Calculated properties

Within GGA-PBE, InN ((0001) biaxial strain, ε = +1.5%) is found to have an energy relative to the unstrained cell of 4.847 meV/atom and a mean in-plane stress, positive in tension of 3.429 GPa.

Within GGA-PBE, GaAlNP (space group Pmm2) (-0.5% biaxial strain in the (001) plane) is found to have an energy relative to the unstrained cell of 0.442 meV/atom and a mean in-plane stress, positive in tension of -0.866 GPa.

MgZn2O3 (space group Cm) (+2.4% biaxial strain in the (100) plane) was studied in rigid-ion Morse (force field), where its energy relative to the unstrained cell equals 7.473 meV/atom and its mean in-plane stress, positive in tension equals 4.222 GPa.

SnSi5 (space group P3m1) ((0001) biaxial strain, ε = +2.4%) was studied in GFN1-xTB (tight binding), where its energy relative to the unstrained cell equals 11.84 meV/atom and its mean in-plane stress, positive in tension equals 3.227 GPa.

strontiofluorite (SrF2) ((110) biaxial strain, ε = +1%) was studied in PET-OMat-S (machine-learned potential), where its energy relative to the unstrained cell equals 1.197 meV/atom and its mean in-plane stress, positive in tension equals 1.124 GPa.

Within BLYP, Cd2MgSeTe2 (space group P3m1) (-1.6% strain applied along the [1-100] axis) is found to have an energy relative to the unstrained cell of 1.156 meV/atom and a uniaxial stress, positive in tension of -0.630 GPa.

Within SevenNet-l3i5 (machine-learned potential), BeZnO2 (space group Pmn21) (-3% biaxial strain in the (001) plane) is found to have an energy relative to the unstrained cell of 17.80 meV/atom and a mean in-plane stress, positive in tension of -10.55 GPa.

Within r²SCAN, tetragonal PtS ((001)-plane biaxial strain: +1.5%, cell clamped out of plane) is found to have an energy relative to the unstrained cell of 6.907 meV/atom and a mean in-plane stress, positive in tension of 3.826 GPa.

ordered Ba0.5Sr0.5ZrO3 (space group P4/mmm) ((001) biaxial strain, ε = +1%) was studied in r²SCAN, where its energy relative to the unstrained cell equals 3.038 meV/atom and its mean in-plane stress, positive in tension equals 3.550 GPa.

ordered Ge1.5Si1.5N4 (space group C2) ((100)-plane biaxial strain: +4.5%, cell clamped out of plane) was studied in GGA-PBEsol, where its energy relative to the unstrained cell equals 61.80 meV/atom and its mean in-plane stress, positive in tension equals 19.55 GPa.

Within DFT-LDA, a nanosheet of MoSSe (in-plane εxx = εyy = +6%) is found to have an energy relative to the unstrained cell of 96.25 meV/atom and a mean in-plane stress, positive in tension of 7.755 N/m.

Within EAM (force field), Ru ((10-10) biaxial strain, ε = -1.6%) is found to have an energy relative to the unstrained cell of 17.62 meV/atom and a mean in-plane stress, positive in tension of -13.94 GPa.